r2SCAN run on orthorhombic stannous fluoride, (1 0 1) face, terminated by Sn over F, from the bulk band edges finished: electron affinity = 2.23 eV
HSE06 run on CaZnOS (P63mc), (11-20) surface, ending in CaZnOS over CaZnOS, from the bulk band edges finished: electron affinity = 1.66 eV
HSE06 run on CaCu2F9 (P321), (01-11) surface, ending in half a plane of F over F and 3 F, from the bulk band edges (remark: The work function lies outside the usual range, so it may be wrong; The electron affinity lies outside the usual range, so it may be wrong) finished: electron affinity = 8.53 eV
HSE06 run on Ba2Sc2O5 (C2/c), (10-1) surface, ending in Ba over 2 O, from the bulk band edges finished: electron affinity = -0.40 eV